Task: estimate the r2SCAN and r2SCAN+rVV10 result for Hf$_2$La$_2$O$_5$Te$_2$ [I4/mmm].
Answer: ε$_∞$ 6.12, phonon contribution to the static permittivity 9.65, refraction index 2.47, optical birefringence 0.213, reflectivity below the band gap 0.180 and α$_e$ 33.7 Å³ per formula unit

Q: What does DFT-HSE06 give for francisite-type YCu$_3$O$_8$Se$_2$Cl?
A: The ε$_∞$ is 3.72, the refraction index is 1.93, the optical birefringence is 0.073, the reflectivity below the band gap is 0.100 and the α$_e$ is 23.6 Å³ per formula unit.

Task: estimate the DFT-HSE06 result for Ba2NiTe4O10Cl2 [P-1].
Answer: ε$_∞$ 3.58, refraction index 1.89, optical birefringence 0.242, reflectivity below the band gap 0.095 and α$_e$ 39.0 Å³ per formula unit

Task: estimate the DFT-HSE06 result for Ba$_3$SiO$_5$ [P$\bar{4}$3m].
Answer: ε$_∞$ 3.17, refraction index 1.78, optical birefringence 0.000, reflectivity below the band gap 0.079 and α$_e$ 16.5 Å³ per formula unit

Task: estimate the r2SCAN+U and HSE06 result for K2NaFeF6 [Fm-3m] (remark: has imaginary modes).
Answer: ε$_∞$ 2.06, refraction index 1.44, optical birefringence 0.000, reflectivity below the band gap 0.032, α$_e$ 8.88 Å³ per formula unit and max. polar LO freq. 569 cm^-1

Q: What does DFT-r2SCAN give for CuYPbS$_3$ [Pnma]?
A: The ε$_∞$ is 8.64, the refraction index is 2.94, the optical birefringence is 0.134, the reflectivity below the band gap is 0.242, the α$_e$ is 22.4 Å³ per formula unit and the max. polar LO freq. is 306 cm^-1.

Q: What does r2SCAN and r2SCAN+rVV10 give for ZnMgTe$_2$ [Pmn2$_1$]?
A: The ε$_∞$ is 6.21, the phonon contribution to the static permittivity is 2.45, the refraction index is 2.49, the optical birefringence is 0.050, the reflectivity below the band gap is 0.183 and the α$_e$ is 18.6 Å³ per formula unit.

Task: estimate the DFT-r2SCAN result for Lu$_2$C$_3$N$_6$ [R$\bar{3}$c].
Answer: ε$_∞$ 3.63, phonon contribution to the static permittivity 4.75, refraction index 1.91, optical birefringence 0.556, reflectivity below the band gap 0.097 and α$_e$ 18.6 Å³ per formula unit

Q: What does DFT-HSE06 give for CsHS$_2$O$_7$ [P$\bar{1}$]?
A: The ε$_∞$ is 2.18, the refraction index is 1.48, the optical birefringence is 0.042, the reflectivity below the band gap is 0.037 and the α$_e$ is 11.9 Å³ per formula unit.

Task: estimate the r2SCAN+U and HSE06 result for UCs$_2$Cl$_6$ [P$\bar{3}$m1].
Answer: ε$_∞$ 2.77, phonon contribution to the static permittivity 4.15, refraction index 1.66, optical birefringence 0.028, reflectivity below the band gap 0.062 and α$_e$ 26.6 Å³ per formula unit

Task: estimate the DFT-HSE06 result for NiGdSb [F$\bar{4}$3m].
Answer: ε$_∞$ 15.6, refraction index 3.95, optical birefringence 0.000, reflectivity below the band gap 0.355 and α$_e$ 12.8 Å³ per formula unit

Task: estimate the DFT-r2SCAN result for WCdBa$_2$O$_6$ [C2/m].
Answer: ε$_∞$ 4.45, phonon contribution to the static permittivity 23.2, refraction index 2.11, optical birefringence 0.008, reflectivity below the band gap 0.127 and α$_e$ 18.7 Å³ per formula unit

Q: What does r2SCAN+U and HSE06 give for CoMoO₃(SeO₃)·H₂O [P-1, triclinic]?
A: The ε$_∞$ is 3.74, the phonon contribution to the static permittivity is 6.16, the refraction index is 1.93, the optical birefringence is 0.146, the reflectivity below the band gap is 0.101 and the α$_e$ is 15.5 Å³ per formula unit.

Task: estimate the DFT-r2SCAN result for TeSe$_2$O$_6$ [P2$_1$/c] (remark: has imaginary modes).
Answer: ε$_∞$ 4.75, refraction index 2.18, optical birefringence 0.275, reflectivity below the band gap 0.137, α$_e$ 19.6 Å³ per formula unit and max. polar LO freq. 809 cm^-1

Q: What does r2SCAN+U and HSE06 give for Zn2FeWO6 [P1]?
A: The ε$_∞$ is 4.85, the phonon contribution to the static permittivity is 20.7, the refraction index is 2.20, the optical birefringence is 0.066, the reflectivity below the band gap is 0.141 and the α$_e$ is 14.6 Å³ per formula unit.

Task: estimate the PBEsol+U result for V$_5$CuO$_{12}$ [C2].
Answer: ε$_∞$ 8.17, phonon contribution to the static permittivity 6.41, refraction index 2.86, optical birefringence 0.478, reflectivity below the band gap 0.232 and α$_e$ 40.0 Å³ per formula unit

Q: What does DFT-HSE06 give for GaBa$_2$SbS$_5$ [Pnma]?
A: The ε$_∞$ is 5.41, the refraction index is 2.33, the optical birefringence is 0.078, the reflectivity below the band gap is 0.159 and the α$_e$ is 34.3 Å³ per formula unit.

Q: What does DFT-HSE06 give for Ba2H3Br [P-3m1]?
A: The ε$_∞$ is 3.87, the refraction index is 1.97, the optical birefringence is 0.087, the reflectivity below the band gap is 0.106 and the α$_e$ is 15.3 Å³ per formula unit.

Q: What does DFT-HSE06 give for IrLa$_6$O$_{12}$ [R$\bar{3}$]?
A: The ε$_∞$ is 4.61, the refraction index is 2.15, the optical birefringence is 0.079, the reflectivity below the band gap is 0.133 and the α$_e$ is 39.7 Å³ per formula unit.

Task: estimate the r2SCAN+rVV10 and HSE06 result for AgSeS$_2$O$_8$ [C2/m] (remark: has imaginary modes).
Answer: ε$_∞$ 3.56, refraction index 1.89, optical birefringence 0.240, reflectivity below the band gap 0.094, α$_e$ 17.7 Å³ per formula unit and max. polar LO freq. 1333 cm^-1

Task: estimate the DFT-HSE06 result for Au$_2$Se$_3$O$_{10}$ [Cmc2$_1$].
Answer: ε$_∞$ 3.96, refraction index 1.99, optical birefringence 0.416, reflectivity below the band gap 0.110 and α$_e$ 25.8 Å³ per formula unit

Q: What does DFT-r2SCAN give for MgZnPdO4 [Imma]?
A: The ε$_∞$ is 5.78, the phonon contribution to the static permittivity is 4.89, the refraction index is 2.41, the optical birefringence is 0.396, the reflectivity below the band gap is 0.170 and the α$_e$ is 11.1 Å³ per formula unit.

Task: estimate the DFT-HSE06 result for AlH$_3$ [Cmcm].
Answer: ε$_∞$ 3.56, refraction index 1.89, optical birefringence 0.026, reflectivity below the band gap 0.094 and α$_e$ 4.29 Å³ per formula unit

Task: estimate the r2SCAN+U and HSE06 result for WTiCa$_2$O$_6$ [P2$_1$/c].
Answer: ε$_∞$ 8.03, phonon contribution to the static permittivity 24.1, refraction index 2.83, optical birefringence 0.164, reflectivity below the band gap 0.229 and α$_e$ 19.4 Å³ per formula unit

Task: estimate the r2SCAN+U and HSE06 result for SnCrSr$_2$O$_6$ [C2/m].
Answer: ε$_∞$ 4.75, phonon contribution to the static permittivity 20.2, refraction index 2.18, optical birefringence 0.130, reflectivity below the band gap 0.138 and α$_e$ 16.2 Å³ per formula unit

Task: estimate the r2SCAN+U result for PtNiBa$_2$O$_6$ [P$\bar{3}$m1].
Answer: ε$_∞$ 5.26, phonon contribution to the static permittivity 27.4, refraction index 2.29, optical birefringence 0.613, reflectivity below the band gap 0.154 and α$_e$ 20.0 Å³ per formula unit

Q: What does r2SCAN and r2SCAN+rVV10 give for LiOH·H$_2$O [C2/m]?
A: The ε$_∞$ is 2.26, the phonon contribution to the static permittivity is 2.33, the refraction index is 1.50, the optical birefringence is 0.075, the reflectivity below the band gap is 0.041 and the α$_e$ is 3.11 Å³ per formula unit.
As measured, it has a refractive index of 1.46 (monoclinic, at 589 nm, least principal value, 298 K).

Task: estimate the DFT-r2SCAN result for Zn2TiF8 [C2/m].
Answer: ε$_∞$ 2.63, phonon contribution to the static permittivity 8.23, refraction index 1.62, optical birefringence 0.069, reflectivity below the band gap 0.056 and α$_e$ 10.9 Å³ per formula unit

Q: What does DFT-r2SCAN give for Ga4AsP3 [P-43m]?
A: The ε$_∞$ is 9.82, the phonon contribution to the static permittivity is 2.02, the refraction index is 3.13, the optical birefringence is 0.000, the reflectivity below the band gap is 0.266 and the α$_e$ is 29.7 Å³ per formula unit.

Task: estimate the r2SCAN and r2SCAN+rVV10 result for Ca2TeSe [R-3m].
Answer: ε$_∞$ 5.59, phonon contribution to the static permittivity 5.59, refraction index 2.37, optical birefringence 0.012, reflectivity below the band gap 0.165 and α$_e$ 16.6 Å³ per formula unit

Task: estimate the DFT-HSE06 result for GeNb$_2$O$_6$ [C2/c].
Answer: ε$_∞$ 5.50, refraction index 2.35, optical birefringence 0.231, reflectivity below the band gap 0.162 and α$_e$ 16.3 Å³ per formula unit

Task: estimate the DFT-HSE06 result for BaNb2O3(AsO4)2 [R-3m].
Answer: ε$_∞$ 3.66, refraction index 1.91, optical birefringence 0.100, reflectivity below the band gap 0.098 and α$_e$ 27.9 Å³ per formula unit